Computed values

With r2SCAN, we obtain for tetragonal Mn₂VAl (No. 123) a resistivity–mean free path product along the worst axis of 14.4 ×10⁻¹⁶ Ω m² and a current spin polarization of 62 %.

Calculations on cubic ScCoRhSn (No. 216) with r2SCAN yield a Drude plasma frequency of 3.79 eV, a Fermi-surface rms average of vF of 5.61 ×10⁵ m/s and an interconnect figure of merit ρλ of 19.5 ×10⁻¹⁶ Ω m².

With r2SCAN+rVV10, we obtain for triclinic C₁₆H₁₆N₂O (No. 2) a nearest-neighbour C–H distance of 1.08 Å, a nearest-neighbour O–N distance of 1.29 Å, a nearest-neighbour C–N distance of 1.32 Å and a C–C nearest-neighbor distance of 1.39 Å.

With r2SCAN, we obtain for orthorhombic Ru₂GeSb (No. 26) (remark: metallic, and in good metals electrons carry most of the heat) an electronic heat conductivity λe at 300 K by the Wiedemann–Franz–Lorenz law of 8.4 W/m-K, a B/G ratio of 1.93, a speed of longitudinal sound waves of 5.28 km/s, a S-wave velocity VS of 2.92 km/s, an average speed of sound of 3.25 km/s, a Debye temperature of 380 K and a κ_min of 0.95 W/m-K.

With HSE06, we obtain for tetragonal Ra₂MnNbO₆ (No. 139) a calculated electronic band gap of 2.67 eV.

With r2SCAN+rVV10 shifted to the HSE06 gap, we obtain for tetragonal K₂TiBr₂Cl₄ (No. 139) a static refractive index n(0) of 1.95, a high-frequency dielectric constant of 3.82, a real refractive index (589 nm) of 2.07, a static electronic birefringence of 0.055, a Δn at 589 nm of 0.080 and a constringence of 8.8.

With r2SCAN+rVV10 shifted to the HSE06 gap, we obtain for monoclinic BaAg₂SiTe₃Se (No. 8) a n (λ = 589 nm, E at 12° to a) of 2.94, a n (λ = 589 nm, E at 51° to c) of 3.29 and a nb(589 nm) of 3.34.

Calculations on tetragonal Hf₃Mn₂Ga (No. 123) with r2SCAN yield a B0 of 151 GPa.

Calculations on orthorhombic La₇C₂Bi₃ (No. 65) with r2SCAN+rVV10 yield a reflectance at 450 nm of 44 %, a reflectance at 550 nm of 40 %, a reflectance at 633 nm of 39 % and a reflectance at 650 nm of 39 %.

With r2SCAN, we obtain for TiFeGe (I4/mmm) an average atomic basin volume of titanium from Bader analysis of 10.8 Å3, an average atomic basin volume of iron from Bader analysis of 12.5 Å3 and an average atomic basin volume of germanium from Bader analysis of 20.2 Å3.

Calculations on LiV2F10·2H2O (P1) with r2SCAN+U+rVV10 yield an average atomic basin volume of lithium from Bader analysis of 3.0 Å3, an average atomic basin volume of vanadium from Bader analysis of 6.2 Å3, an average atomic basin volume of oxygen from Bader analysis of 15.1 Å3, an average atomic basin volume of hydrogen from Bader analysis of 1.5 Å3 and an average atomic basin volume of fluorine from Bader analysis of 14.5 Å3.

Calculations on C14 Laves phase NbFe₂ (No. 194) with r2SCAN yield a cell volume per atom of 13.7 Å³/atom.

Calculations on monoclinic Sr₂Y₃Sn₄ (No. 14) with r2SCAN yield an average atomic basin volume of strontium from Bader analysis of 21.5 Å3, an average atomic basin volume of yttrium from Bader analysis of 18.9 Å3 and an average atomic basin volume of tin from Bader analysis of 44.6 Å3.

Calculations on hexagonal V₂Ni₃Ge (No. 194) with r2SCAN yield a Ni–Ni nearest-neighbor distance of 2.30 Å, a nearest-neighbour Ni–Ge distance of 2.33 Å and a V–V nearest-neighbor distance of 2.68 Å.

With r2SCAN+U, we obtain for monoclinic Nd₂AlVO₆ (No. 14) a b-axis electron effective mass of 1.7 m_0 and an electron effective mass along a of 4.0 m_0.

With r2SCAN+rVV10, we obtain for Y4SbAsSe2 (P2/m) a ΔEf of -1.85 eV/atom.